First-principles data

When the reaction O-H* + AlHMe2 → O-AlMe2* + H2 (first ligand exchange) on α-cristobalite SiO2(101) with 4.9 single silanols per nm² (1.63 nm² cell) is calculated with r²SCAN+rVV10 (remark: not checked against measurements), the adsorption energy E_ads of the reactant (negative = exothermic) is -1.36 eV, the reaction energy after byproduct desorption, relative to the separated reactants is -2.20 eV, the reaction energy ΔE at the best site sampled, with reactants and products at infinite separation is -2.54 eV, the pre-desorption reaction energy E_rxn (vs. separated reactants) is -2.25 eV and the energy change on desorption of the product molecule (adsorbed → gas) is 0.04 eV.
When the etch step (*Si)2(*SiH)SiH + HF(g) → (*Si)2(*SiH)SiF + H2(g) (HF replacing H) on Si(100)-(2×1), with one H on each dimer atom (1.18 nm² cell) is calculated with RPBE//r²SCAN+rVV10 (remark: not checked against measurements), the E_ads before reaction (negative = bound) is 0.04 eV, the reaction energy ΔE = E(separated products) − E(separated reactants) is -0.85 eV, the energy of the adsorbed product state with respect to the separated reactants is -0.83 eV and the energy of the desorbed gaseous product relative to its adsorbed state is -0.03 eV.